Computed values

PtAu (space group P4/mmm) | PBEsol | density of states within about 0.4 eV of the Fermi energy 0.980 states/eV per atom | polycrystalline shear modulus in the Voigt-Reuss-Hill approximation 41.33 GPa | VRH-averaged elastic modulus E 116.9 GPa | νH 0.414 | aggregate compressional wave velocity VP 3.723 km s⁻¹ | aggregate shear-wave velocity VS 1.423 km s⁻¹
Nb2WTiSi4 (space group Pmm2), tantalum substituting for tungsten (Ta_W), 1 in every 4 substituted | optPBE-vdW | density of states within about 0.4 eV of the Fermi energy 0.525 states/eV per atom
Sc10Ge3Te3 (space group P-62m), neutral germanium antisite on the tellurium site (Ge_Te), simulation box of 32 atoms | HSE06 | density of states within about 0.4 eV of the Fermi energy 0.584 states/eV per atom
NiAuSn4 (space group P21/c) | r2SCAN | density of states within about 0.4 eV of the Fermi energy 0.400 states/eV per atom
MnGaGe (space group P4/nmm), nickel substituting for gallium (Ni_Ga), 1 in every 8 substituted | HSEsol | density of states within about 0.4 eV of the Fermi energy 0.324 states/eV per atom | spin polarisation of the electronic states near the Fermi level -25.93 % | largest single-site spin moment (m_max) 3.485 μB
PdIn2 (space group C2/m), Sn substituting for In (11-fold site), 1 in 24 | HSE06 | density of states within about 0.4 eV of the Fermi energy 0.309 states/eV per atom
HfTiN2 (space group P63/mmc) | rev-vdW-DF2 | density of states within about 0.4 eV of the Fermi energy 0.137 states/eV per atom
KVHFCl2 (space group Pmmm) | N12 | density of states within about 0.4 eV of the Fermi energy 0.446 states/eV per atom | spin polarisation of the electronic states near the Fermi level 99.97 % | largest single-site spin moment (m_max) 1.827 μB
LaIr2Zn2B (space group P4/mmm), neutral missing lanthanum atom (v_La), simulation box of 24 atoms | r2SCAN-L | density of states within about 0.4 eV of the Fermi energy 0.357 states/eV per atom
ScRhCoIn (space group F-43m) | HSE06 | density of states within about 0.4 eV of the Fermi energy 0.206 states/eV per atom
TiTaW4 (space group Cmmm) | HSE03 | density of states within about 0.4 eV of the Fermi energy 0.627 states/eV per atom
LaAg2O4 (space group C2/c), neutral silver antisite on the lanthanum site (Ag_La), simulation box of 28 atoms | LDA | density of states within about 0.4 eV of the Fermi energy 0.400 states/eV per atom